Calculated properties

1. amorphous InGaO_x (In/Ga = 1/1), O atom (bonded to 3 In and 1 Ga; 3.06 Å from the defect) at an O vacancy holding one H (charge +1; as H on metal; the missing O was bonded to 1 In and 2 Ga; nearest metals Ga at 1.6 Å, In at 2.2 Å, Ga at 2.8 Å, In at 3.4 Å and Ga at 3.6 Å): HSE06 on r2SCAN geometries (remark: such values missed their lab check; a learned potential made the glass; includes a lasting rearrangement of the glass) C_Q(¹⁷O) 2.11 MHz